amorphous HfO2 with 6.7 OH per 100 Å² of surface, reaction C4H7O2* + H2O → nPrCOOH + OH* at a full inhibitor layer of butanoic acid (bound by nPrCOOH + OH* → C4H7O2* + H2O; 5.0 per nm²), 1.19 nm² cell, gas at 10 Pa by transition-state theory on r2SCAN+rVV10 (remark: this method missed its lab check on layers' densities and losses; an upper limit; one patch of a glass that a learned potential made; the adsorbed product is no minimum; the loss may only thin the layer; the products lie above the transition state; the saddle covers only an earlier part of the step; the saddle may be that of another motion; the top comes before the co-reactant splits; with estimated vibrations) -> log10 of the net rate per site in s⁻¹ at 150 °C, ignoring competing reactions -7.6, log10 of the net rate per site in s⁻¹ at 250 °C, ignoring competing reactions -4.9, log10 of the net rate per site in s⁻¹ at 350 °C, ignoring competing reactions -3.0, log10 of the net rate per site in s⁻¹ at 450 °C, ignoring competing reactions -1.6
β-Si3N4(0001) surface with 6.0 Cl atoms and 6.0 NH groups per nm², reaction Ru(dmbd)(CO)3 → Ru(dmbd)(CO)2* + CO (Ru(dmbd)(CO)3 = tricarbonyl(2,3-dimethylbutadiene)ruthenium), 1.50 nm² cell, gas at 10 Pa by transition-state theory on ωB97M-V//r2SCAN+rVV10 (remark: r2SCAN+rVV10 missed its lab check on sticking probabilities) -> Arrhenius activation energy of the reaction from the adsorbed state at 250 °C 1.52 eV, log10(k/s⁻¹) from the adsorbed state at 250 °C -1.0, log10 of the rate constant of the reverse reaction in s⁻¹ at 250 °C 9.5, base-10 logarithm of the reactive sticking coefficient, 250 °C -14.7
methylated amorphous SiO2 (a model of SiOCH), with 2.8 Si-CH3 and 1.4 OH per nm², carrying the product of O-H* + Mo(MeCp)(CO)2(NO) → O-Mo(CO)2(NO)* + MeCpH, reaction Mo(CO)2(NO)* + H2 → MoH(CO)2(NO)* + H* (with that H on an atom that held the fragment), 1.45 nm² cell, gas at 10 Pa by transition-state theory on r2SCAN+rVV10 (remark: not checked against measurements; one patch of a glass that a learned potential made; the slab may have a lower form; with estimated vibrations) -> log10(ν / s⁻¹) of the reaction out of the adsorbed state at 250 °C 11.9, log10(k/s⁻¹) from the adsorbed state at 250 °C 3.9
bare Cu(111), inhibitor layer of diethyl disulfide (bound by Et2S2 → 2 C2H5S*), 1.48 nm² cell by optB88-vdW//r2SCAN+rVV10 (remark: r2SCAN+rVV10 missed its lab check on layers' densities and losses) -> full-layer coverage, until sites run out or further molecules gain over 1.3 eV less than the first 2.7 molecules per nm²
clean TiN(100), reaction Mn(EtCp)2 → C14H17Mn* + H* (by C-H scission, on the surface's metal atoms; Mn(EtCp)2 = bis(ethylcyclopentadienyl)manganese), 1.16 nm² cell, gas at 10 Pa by transition-state theory on r2SCAN+rVV10 (remark: this method missed its lab check on sticking probabilities; assumes that the H is carried off; crowded by its periodic images; the adsorbed molecule has a nearly broken bond; the gas's spin state is unsure; the product is barely a minimum; with estimated vibrations) -> log10 of the net rate per site in s⁻¹ at 150 °C, ignoring competing reactions 4.2, log10 of the net rate per site in s⁻¹ at 250 °C, ignoring competing reactions 4.2, log10 of the net rate per site in s⁻¹ at 350 °C, ignoring competing reactions 4.1, log10 of the net rate per site in s⁻¹ at 450 °C, ignoring competing reactions 4.0
bare ruthenium(0001), reaction Hf(NMe2)4 → C8H23HfN4* + H* (by C-H scission; Hf(NMe2)4 = tetrakis(dimethylamido)hafnium) at a full inhibitor layer of diethyl disulfide (bound by Et2S2 → 2 C2H5S*; 2.5 per nm²), 1.57 nm² cell, gas at 10 Pa by transition-state theory on r2SCAN+rVV10 (remark: not checked against measurements; assumes that the H is carried off; the inhibitors move aside, over an unknown barrier; with estimated vibrations) -> log10 of the net rate per site in s⁻¹ at 150 °C, ignoring competing reactions -11.4, log10 of the net rate per site in s⁻¹ at 250 °C, ignoring competing reactions -10.5, log10 of the net rate per site in s⁻¹ at 350 °C, ignoring competing reactions -9.9
bare tungsten(110), reaction Mo(PhEt)2 → C16H19Mo* + H* (by C-H scission; Mo(PhEt)2 = bis(ethylbenzene)molybdenum) at a full inhibitor layer of aniline (bound by aniline → C6H6N* + ½ H2; 2.7 per nm²), less one molecule per cell,, 1.48 nm² cell by optB88-vdW//r2SCAN+rVV10 (remark: not checked against measurements; a structure isn't fully relaxed) -> apparent activation energy relative to the separated reactants -0.56 eV, inhibitor-induced shift in transition-state energy (inhibited minus uninhibited surface, each at its best site) 2.32 eV, energy of the adsorbed products relative to the separated reactants -1.54 eV
amorphous MoO3 with 4.1 OH per nm² (a model of molybdenum's native oxide), reaction O-H* + Ru(EtCp)2 → O-Ru(EtCp)* + EtCpH (Ru(EtCp)2 = bis(ethylcyclopentadienyl)ruthenium) at a full inhibitor layer of aniline (bound by aniline + OH* → C6H6N* + H2O; 2.7 per nm²), less one molecule per cell,, 1.46 nm² cell by rev-vdW-DF2//r2SCAN+rVV10 (remark: not checked against measurements; an unconfirmed saddle; one patch of a glass that a learned potential made) -> apparent activation energy relative to the separated reactants -0.47 eV, ETS − EIS, with the adsorbed state as initial state (IS) 0.37 eV, inhibitor-induced shift in transition-state energy (inhibited minus uninhibited surface, each at its best site) -0.48 eV
Si(100)-(2×1), with one H on each dimer atom, carrying the product of Si-H* + Ru(cymene)(chd) → Si-Ru(cymene)(chd·H)*, reaction Ru(cymene)(chd·H)* + H2 → Ru(chd·H)(H2)* + cymene (with further changes of bonds), 1.18 nm² cell by optB88-vdW//r2SCAN+rVV10 (remark: not checked against measurements; a lower path may exist; the precursor's own reaction is doubtful) -> ETS − EIS, with the adsorbed state as initial state (IS) 1.10 eV, apparent activation energy relative to the separated reactants 0.99 eV
GaN(0001), with OH on three in four of the top Ga atoms and H2O on the rest, reaction Ru(tmm)(CO)3 → Ru(tmm)(CO)2* + CO (Ru(tmm)(CO)3 = tricarbonyl(trimethylenemethane)ruthenium), 1.05 nm² cell, gas at 10 Pa by transition-state theory on HSE06-D3(BJ)//r2SCAN+rVV10 (remark: r2SCAN+rVV10 missed its lab check on sticking probabilities; the polar slab has an unscreened field; the slab has a lower form) -> log10 of the net rate per site in s⁻¹ at 150 °C, ignoring competing reactions -14.9, log10 of the net rate per site in s⁻¹ at 250 °C, ignoring competing reactions -12.0, log10 of the net rate per site in s⁻¹ at 350 °C, ignoring competing reactions -10.1, log10 of the net rate per site in s⁻¹ at 450 °C, ignoring competing reactions -8.6
rutile SnO2(110) with 4.7 nm⁻² terminal OH and 4.7 nm⁻² bridging OH, reaction O-H* + MoOCl4 → O-MoOCl3* + HCl, 1.29 nm² cell by rev-vdW-DF2//r2SCAN+rVV10 (remark: not checked against measurements; other bonds change too; sensitive to the slab's thickness) -> energy of the adsorbed products relative to the separated reactants -0.50 eV, overall energy change of reaction from isolated reactants to isolated products -0.06 eV, energy required to desorb the gaseous product 0.44 eV
bare platinum(111), reaction MoO2Cl2 → MoO2Cl* + Cl* at a full inhibitor layer of pyridine (bound by pyridine → C5H4N* + ½ H2; 4.2 per nm²), 1.67 nm² cell, gas at 10 Pa by transition-state theory on optB88-vdW//r2SCAN+rVV10 (remark: not checked against measurements; from a constrained structure, not a true saddle; the adsorbed precursor is ionized, so this holds only at about one per cell; the inhibitors move aside, over an unknown barrier; the top may be a constrained point on the way into the layer; with estimated vibrations) -> Arrhenius activation energy of the reaction from the adsorbed state at 400 °C 0.94 eV, log10(k/s⁻¹) from the adsorbed state at 400 °C 5.6, log10 of the one-way (forward) rate per site in s⁻¹ at 400 °C, with no reverse reaction 0.0